Compound	Case	Theory	Remark	Result
potassium–zinc neutral-atom pair in isolation	lowest-energy electronic solution found, vs. two non-interacting atoms	scalar-relativistic r2SCAN	not checked against measurements	interaction energy (1.8 Å apart) 5.396 eV; interaction energy (2 Å apart) 3.217 eV; interaction energy (2.2 Å apart) 1.972 eV; interaction energy (2.4 Å apart) 1.172 eV; interaction energy (2.6 Å apart) 0.611 eV; interaction energy (2.8 Å apart) 0.265 eV
an isolated pair of neutral Co and Se atoms	lowest electronic state found, relative to the separate atoms	scalar-relativistic PBE0	not checked against measurements	interaction energy (0.25 Å apart) 9473.6 eV; interaction energy (0.3 Å apart) 6220.1 eV; interaction energy (0.35 Å apart) 4186.3 eV; interaction energy (0.4 Å apart) 2835.1 eV; interaction energy (0.45 Å apart) 1991.0 eV; interaction energy (0.5 Å apart) 1447.7 eV
helium–vanadium neutral-atom pair in isolation	lowest-energy electronic solution found, vs. two non-interacting atoms	scalar-relativistic PBE0	not checked against measurements	interaction energy (0.6 Å apart) 75.46 eV; interaction energy (0.7 Å apart) 47.49 eV; interaction energy (0.8 Å apart) 30.60 eV; interaction energy (0.9 Å apart) 19.73 eV; interaction energy (1 Å apart) 12.62 eV; interaction energy (1.1 Å apart) 7.981 eV
an isolated pair of neutral Mg and Te atoms	lowest electronic state found, relative to the separate atoms	scalar-relativistic LDA	not checked against measurements	interaction energy (0.2 Å apart) 10984.5 eV; interaction energy (0.25 Å apart) 6768.9 eV; interaction energy (0.3 Å apart) 4500.2 eV; interaction energy (0.35 Å apart) 3136.4 eV; interaction energy (0.45 Å apart) 1602.9 eV; interaction energy (0.5 Å apart) 1184.2 eV
argon–tantalum neutral-atom pair in isolation	lowest-energy electronic solution found, vs. two non-interacting atoms	scalar-relativistic PBE0	not checked against measurements	interaction energy (0.3 Å apart) 7622.4 eV; interaction energy (0.35 Å apart) 5088.4 eV; interaction energy (0.4 Å apart) 3514.0 eV; interaction energy (0.45 Å apart) 2467.6 eV; interaction energy (0.5 Å apart) 1766.0 eV; interaction energy (0.6 Å apart) 970.2 eV
krypton–zirconium neutral-atom pair in isolation	lowest-energy electronic solution found, vs. two non-interacting atoms	scalar-relativistic Hartree-Fock	not checked against measurements	interaction energy (0.3 Å apart) 9100.2 eV; interaction energy (0.35 Å apart) 6083.8 eV; interaction energy (0.4 Å apart) 4240.8 eV; interaction energy (0.45 Å apart) 3092.3 eV; interaction energy (0.5 Å apart) 2255.2 eV; interaction energy (0.6 Å apart) 1211.3 eV
boron–zinc neutral-atom pair in isolation	lowest-energy electronic solution found, vs. two non-interacting atoms	scalar-relativistic Hartree-Fock	not checked against measurements	interaction energy (0.8 Å apart) 62.43 eV; interaction energy (0.9 Å apart) 40.03 eV; interaction energy (1 Å apart) 26.61 eV; interaction energy (1.1 Å apart) 17.99 eV; interaction energy (1.2 Å apart) 12.18 eV; interaction energy (1.3 Å apart) 8.184 eV
indium–osmium neutral-atom pair in isolation	lowest-energy electronic solution found, vs. two non-interacting atoms	scalar-relativistic PBE0	not checked against measurements	interaction energy (0.4 Å apart) 8206.2 eV; interaction energy (0.45 Å apart) 5679.0 eV; interaction energy (0.5 Å apart) 4053.3 eV; interaction energy (0.6 Å apart) 2216.6 eV; interaction energy (0.7 Å apart) 1269.5 eV; interaction energy (0.8 Å apart) 743.7 eV
an isolated pair of neutral Se and Br atoms	lowest electronic state found, relative to the separate atoms	scalar-relativistic Hartree-Fock	not checked against measurements	interaction energy (1.3 Å apart) 42.97 eV; interaction energy (1.4 Å apart) 27.71 eV; interaction energy (1.5 Å apart) 17.39 eV; interaction energy (1.6 Å apart) 10.50 eV; interaction energy (1.8 Å apart) 3.030 eV; interaction energy (2 Å apart) 0.073 eV
tin–tungsten neutral-atom pair in isolation	lowest-energy electronic solution found, vs. two non-interacting atoms	scalar-relativistic r2SCAN	not checked against measurements	interaction energy (0.4 Å apart) 8157.7 eV; interaction energy (0.45 Å apart) 5627.9 eV; interaction energy (0.5 Å apart) 4002.4 eV; interaction energy (0.6 Å apart) 2178.9 eV; interaction energy (0.7 Å apart) 1247.1 eV; interaction energy (0.8 Å apart) 732.3 eV
sulfur–xenon neutral-atom pair in isolation	lowest-energy electronic solution found, vs. two non-interacting atoms	scalar-relativistic ωB97M-V	not checked against measurements	interaction energy (3.25 Å apart) 0.018 eV
neon–cadmium neutral-atom pair in isolation	lowest-energy electronic solution found, vs. two non-interacting atoms	scalar-relativistic LDA	not checked against measurements	interaction energy (0.2 Å apart) 8848.0 eV; interaction energy (0.25 Å apart) 5440.0 eV; interaction energy (0.3 Å apart) 3562.8 eV; interaction energy (0.35 Å apart) 2469.4 eV; interaction energy (0.4 Å apart) 1778.8 eV; interaction energy (0.45 Å apart) 1294.7 eV